| Formula | Space group | Case | Functional | Result |
|---|---|---|---|---|
| europium oxyfluoride | R-3m | - | SevenNet-l3i5 (machine-learned potential) | E_f -3.21 eV atom⁻¹ |
| ordered Sn0.5Ge0.5SSe | Cm | -1% equibiaxial strain in (100) | rev-vdW-DF2 | volume per atom 22.8 Å³ per atom |
| Zn5CdGeO8 | Immm | - | DFT-PBEsol | conduction-band effective mass 0.20 m₀ |
| Hf3SiC | Cmcm | -0.8% equibiaxial strain in (001) | DFT-PBEsol | volume per atom 15.9 Å³ per atom |
| In4BNP4 | R3m | uniaxial strain ∥ [0001]: -2.4% | DFT (r2SCAN) | a-axis lattice constant 3.889 Å; c 47.03 Å; mass density 4.917 g/cc; mean nearest-neighbour distance 2.260 Å; shortest bond length from B to its first coordination sphere 1.923 Å; d_max from B to its first coordination shell 1.923 Å |
| K2Cd2STeSe | Cm | - | DFT (r2SCAN) | calculated electronic band gap 1.79 eV |
| hafnium tin arsenide Hf6Sn2As | P-62m | - | hybrid DFT (HSE06) | volume per atom 21.0 Å³ per atom |
| nickel silicide Ni3Si4 | C2/m | +2.4% equibiaxial strain in (010) | DFT (r2SCAN) | d_max from Ni to its first coordination shell 2.549 Å; strain along the (010) plane normal -2.187 % |